Simulation summary

- Pb3Si2C3 (P3m1), on the lattice of Ge3Si2C3: DFT (PBE) density of states within about 0.2 eV of the Fermi energy 0.159 states/eV per atom
- Ti (P6/mmm), +2% biaxial strain in the (10-10) plane: DFT (LDA) density of states within about 0.2 eV of the Fermi energy 1.050 states/eV per atom
- antiperovskite tetramanganese nitride (Pm-3m, no. 221): DFT (PBE) (remark: doubtful) density of states within about 0.2 eV of the Fermi energy 1.009 states/eV per atom, spin polarization ratio near the Fermi energy 56.49 %, largest local magnetic moment (spin contribution) 3.307 μ_B; vs experiment: ordered moment 4 μB (for Mn, corner site)
- FeMn<sub>2</sub>CSn (P4/mmm, no. 123), uniaxial strain ∥ [100]: +3%, transverse dimensions constant: DFT (PBE) density of states within about 0.2 eV of the Fermi energy 0.875 states/eV per atom, spin polarization ratio near the Fermi energy -20.18 %, largest local magnetic moment (spin contribution) 1.782 μ_B, energy relative to the unstrained structure 8.880 meV per atom, longitudinal stress in uniaxial tension (+) or compression (−) 7.989 GPa